When TiPd4Pt (space group Cmmm) is calculated with DFT (r2SCAN), the principal EFG component V_zz at the Ti site is 0.43 ×10²¹ V/m², the η_Q(Ti) is 0.04, the Ti quadrupolar coupling constant C_Q (absolute value) is 2.56 MHz and the highest nuclear quadrupole resonance frequency of titanium is 0.549 MHz.

We ran DFT (r2SCAN) on Y2RhGa8 (space group P4/mmm) and found that its principal EFG component V_zz at the Y site is -0.84 ×10²¹ V/m², its η_Q(Y) is 0.00, its principal EFG component V_zz at the Rh site is -0.74 ×10²¹ V/m² and its η_Q(Rh) is 0.00.

When Ti2Zn2GaAl (space group P-6m2) is calculated with DFT (r2SCAN), the principal EFG component V_zz at the Ti site is -6.72 ×10²¹ V/m², the η_Q(Ti) is 0.00, the Ti quadrupolar coupling constant C_Q (absolute value) is 40.1 MHz, the highest nuclear quadrupole resonance frequency of titanium is 8.60 MHz, the principal EFG component V_zz at the Ga site is 5.39 ×10²¹ V/m² and the η_Q(Ga) is 0.00.

We ran DFT (r2SCAN) on RhPdPtSb (space group P4/nmm) and found that its principal EFG component V_zz at the Rh site is 2.68 ×10²¹ V/m², its η_Q(Rh) is 0.00, its principal EFG component V_zz at the Pd site is -5.06 ×10²¹ V/m², its η_Q(Pd) is 0.00, its Pd quadrupolar coupling constant C_Q (absolute value) is 80.8 MHz and its highest nuclear quadrupole resonance frequency of palladium is 24.2 MHz.